Ti₄PdS₈ (C2/m, No. 12); HISS; density of states within about 0.4 eV of the Fermi energy: 0.149 states/eV per atom
SrBi₂O₆ (P-31m, No. 162), point defect Ti_Bi, site fraction 1/6; TM; net spin magnetization integrated over the cell: 1 Bohr magnetons; largest local spin magnetic moment μ_spin: 0.132 Bohr magnetons
Sc₂Ga₂GeO₈ (C2/m, No. 12), point defect Scᵢ⁰, 26-site supercell; SCAN+rVV10; net spin magnetization integrated over the cell: 1 Bohr magnetons; largest local spin magnetic moment μ_spin: 0.269 Bohr magnetons
MoAl, (100)-oriented slab, ~8 Å thick, outermost Al replaced by Si; vdW-DF-cx; work function φ: 4.03 eV